Computed values

PbZnS2 (space group Pmn2_1)
functional: TPSSh
calculated Eg (direct): 2.721 eV

Ca4Co (space group Pm-3m)
functional: PET-OMat-S (machine-learned potential)
shear modulus (VRH average): 15.47 GPa
E_VRH: 38.55 GPa
C11: 50.15 GPa
C12: 12.87 GPa
C44: 13.65 GPa
VRH Poisson's ratio: 0.246

SrMgAu2Al2 (space group P-3m1)
functional: DFT-HSE06
bulk elastic modulus: 65 GPa

Ag2HgSnS2Te2 (space group Fmm2)
functional: DFT-HSE06
electron effective mass m*: 0.09 m_0

CsLiCdTe2 (space group I-4m2)
functional: PBEsol+D3(BJ)
formation energy: -0.93 eV per atom

CuAl3As2Te2 (space group P-4m2)
functional: DFT-PBEsol
harmonic mean of the directional hole effective masses: 0.264 m_0
shear modulus (VRH average): 31.07 GPa
E_VRH: 80.38 GPa
C11: 114.1 GPa
C12: 30.72 GPa

Pt4NbW3 (space group I4/mmm)
functional: DFT-r2SCAN
lowest optical phonon frequency at Γ (imaginary shown as negative): 54.45 1/cm

ZrVSi (space group P4/nmm)
functional: DFT-PBEsol
ρλ figure of merit for c-axis transport: 24.77 10⁻¹⁶ Ω m²

Nb2CrFe (space group Fm-3m)
functional: DFT-r2SCAN
volume per atom: 14.3 A^3/atom

In4AlAs3Sb2 (space group R3m), -1.5% equibiaxial strain in (0001)
functional: DFT-PBEsol
remark: without LO-TO splitting
highest-frequency Γ mode without LO–TO splitting: 309 1/cm

Ga4BAs5 (space group R3m), -1% strain applied along the [11-20] axis
functional: DFT-PBEsol
remark: without LO-TO splitting
highest-frequency Γ mode without LO–TO splitting: 615 1/cm

In2Al3N5 (space group R-3m)
functional: DFT-PBEsol
formation energy: -0.61 eV per atom

Hf2CrIn (space group P4/mmm), +1.6% strain applied along the [100] axis
functional: OFR2
calculated band gap Eg: 0.00 eV

In2CuAg (space group Pm)
functional: DFT-PBEsol
electronic DOS in a window of about ±0.2 eV centered on the Fermi energy: 0.340 states/eV per atom

Hf2Ti3ZrN6 (space group P-3m1)
functional: r²SCAN+rVV10
formation energy: -1.98 eV per atom

BaNiO2 (space group Cmcm), [001], [010] shear strain component = +3.6%
functional: rigid-ion Morse (force field)
remark: doubtful: it relaxed to a cell whose proportions differ from the given one's by over 8%; without LO-TO splitting
highest-frequency Γ mode without LO–TO splitting: 621 1/cm

γ-Ge3N4 (space group Fd-3m)
functional: DFT-r2SCAN
remark: doubtful: two programs disagree under PBEsol
formation energy: -0.06 eV per atom
lab value: Ge3N4 (phase not stated): formation enthalpy = -65.3 kJ/mol, or -0.0967 eV/atom (298 K)

Li3ScAs2 (space group P-3m1)
functional: optB88-vdW
formation energy: -1.00 eV per atom

In2Al2N3As (space group Cmm2)
functional: DFT-r2SCAN
formation energy: -0.47 eV per atom

V3Zn4 (space group P6/mmm)
functional: DFT-HSE06
remark: without LO-TO splitting
highest-frequency Γ mode without LO–TO splitting: 255 1/cm

NaPbSeI (space group R3m)
functional: DFT-PBEsol
θD^el: 162.6 K

Ta4AlW5 (space group P4/mmm), -1% biaxial strain in the (001) plane
functional: DFT-r2SCAN
lowest optical phonon frequency at Γ (imaginary shown as negative): 43.85 1/cm

Ba2MgCdZn2Se6 (space group C2/m)
functional: DFT-r2SCAN
shortest bond length from Zn to its first coordination sphere: 2.435 Å
longest Zn–neighbour distance in the first coordination sphere: 2.513 Å

Al5C3N (space group P63mc), +3% biaxial strain in the (10-10) plane, other dimensions held
functional: DFT-HSE06
calculated Eg (direct): 2.463 eV